DFT results

PBEsol on HSE06 geometries run on wurtzite gallium mononitride, Pd dopant on a Ga site (Pd_Ga), charge -1, spin 1, about Cs symmetry, nucleus: Ga with 4 N at 1.95 to 1.96 Å, 5.13 Å from the atom with the most spin finished: e²qQ/h for ⁶⁹Ga = 0.30 MHz, spin density integrated over the atom's Voronoi cell = 0.004 electrons
ωB97M-V/SMD//B3LYP-D4 with no outer waters run on aqueous [Cd(H3SiO4)2(H2O)4], octahedral, singlet, ligand bound by 2 O, protonated at O ×6; ligand, in any protonation state: silicate finished: ε_HOMO = -10.133 eV, orbital energy of the possibly diffuse LUMO = 0.329 eV, implicit solvation energy = -320.3 kJ/mol, net dipole moment = 26.63 D
r2SCAN on r2SCAN+rVV10 geometries run on a free-standing (001) film of 6 cation layers cut from polar orthorhombic (Pca21) Hf0.5Zr0.5O2, polar axis c, Hf and Zr in alternate planes, with 2 H2O taken up on each face per 26 Å² cell, faces named by its polarization as cut (remark: the same calculation in r2SCAN+rVV10 missed its lab check; the film left that phase as it relaxed, and what it became depends on the search; rough, as the bare film leaves this phase) finished: E_ads per H2O on the clean slab (negative if exothermic) = -1.382 eV
r2SCAN run on α-quartz SiO2 [P3221], S on O's site next to interstitial Na, in its lowest form at each charge (remark: depends on the cell's size; not checked against measurements) finished: lowest eigenvalue of the elastic dipole tensor in charge state -1, with the Fermi level at the VBM (positive for lattice expansion) = 5.1 eV, middle principal elastic dipole moment at charge -1, Fermi level at VBM (sign convention: positive expands the crystal) = 9.2 eV, largest principal value of the elastic dipole tensor in charge state -1 with the Fermi level at the VBM (positive for lattice expansion) = 17.0 eV
ωB97M-V/SMD//B3LYP-D4 run on NH2O⁻ attack in aqueous solution that breaks the Si–Si bond of Si(OH)F-Si on a (100)-type edge of a ten-atom silicon cage passivated with hydrogen, associative pathway, 3 additional explicit waters, etchant concentration 1 mol/L (remark: this method missed its lab check) finished: gas-phase electronic contribution to the activation free energy at 25 °C = 28.8 kJ/mol, contribution of implicit solvation to the free energy of activation at 25 °C = 0.0 kJ/mol, vibrational zero-point term in the activation Gibbs energy at T = 25 °C = -9.2 kJ/mol, thermal enthalpy term ΔH‡_therm of the Gibbs energy of activation at 25 °C = -2.6 kJ/mol, contribution of the entropy of activation to ΔG‡ at 25 °C (−TΔS‡) = 6.0 kJ/mol
rev-vdW-DF2 run on OOH adsorbed on Ru(0001) precovered with 9.8 CO per nm², 1.02 nm² cell (remark: an adsorbed state may be short-lived) finished: net Bader charge of the adsorbate = -0.45 e, work-function difference between the surface with and without the adsorbate = -0.22 eV, wavenumber of the stiffest harmonic adsorbate mode = 3368 1/cm
r2SCAN on PBEsol geometries run on scandium trialuminide (Al3Sc) [#221], indium atoms randomly occupying aluminum lattice sites, c = 5.8/100 per lattice site, or 8% relative to Al sites only finished: estimated relative weight of Sc states in the Fermi-level PDOS = 68 %, estimated relative weight of Al states in the Fermi-level PDOS = 24 %, estimated relative weight of In states in the Fermi-level PDOS = 9 %
r2SCAN+rVV10 run on isolated slab with 6 metal-atom layers built from bulk P21/c Hf0.5Zr0.5O2 in the (-111) orientation, Hf and Zr in alternate planes, 2×1 cell, bare, doped with 2 Y for Hf and 1 O vacancy per 88 Å² cell, dopants in the outermost cation layer (remark: not checked against measurements) finished: mean effective coordination number (ECoN) of Y = 5.4, ⟨d_bond⟩ of Y = 2.255 Å, average Bader charge on the yttrium atoms = 2.24 e, shortest Y–Y distance = 3.91 Å, nearest oxygen vacancy–yttrium distance = 2.17 Å, mean change of the bond vectors well away from the dopants = 0.01 Å
harmonic transition-state theory on optB88-vdW//rev-vdW-DF2 run on reaction Mo(N(CH3)2)4* → Mo(N(CH3)2)3* + N(CH3)2* on Si-terminated tetragonal MoSi2(112) precovered with 4.8 I per nm², slab cell with a surface area of 1.65 nm² (remark: the same calculation in rev-vdW-DF2 missed its lab check on clean surfaces' barriers; the surface itself rearranges; the layer rearranges into a higher form than its reference, and a lower one may exist; any barrier to entering the layer is left out; only an estimate, as no saddle converged; may be too fast, as any rise to the separated fragments isn't counted) finished: log10 of the reactive sticking coefficient at 300 °C, neglecting site blocking by the layer = -4.9
r2SCAN+rVV10 run on PSG with a cation fraction P/(P + Si) of 1/9 (model Si32P4O74), reaction P-O + CH3OH → P-OCH3 + H-O of one molecule with one P-O bond, at a single P–O bond (length 1.59 Å) picked for a low-lying product, the P attacked having 4 O bonded and the O leaving having 2 P, angled 132° to the bond, TS (remark: the glass is a bond-switching model; the highest of 2 saddles; the H passes by way of another atom; a higher saddle may lie on the way) finished: Bader effective charge of the P being attacked = 3.72 e, QTAIM charge of the leaving O atom = -1.54 e, Bader charge of the molecule-derived O = -1.26 e, QTAIM charge of the transferred H atom = 0.63 e
RPBE//r2SCAN+rVV10 run on Ge(100)-(2×1), with one I on each dimer atom, etch step (*Ge)2(*GeI)GeI + I2(g) → (*Ge)(*GeI)GeI2 + *GeI (I2 breaking the Ge-Ge back bond), 1.28 nm² cell (remark: not checked against measurements) finished: reactant adsorption energy (negative if bound) = 0.07 eV, E_rxn (product minus isolated reactants) = 2.98 eV
HSE06 run on cubic boron nitride, N vacancy (V_N), μ_tot(q = 0) = 1 μB, μ_tot(q = -1) = 0 μB finished: total mass-weighted distortion ΔQ (0/-1) = 1.64 amu^½ Å, maximum atomic displacement between charge states 0 and -1 = 0.23 Å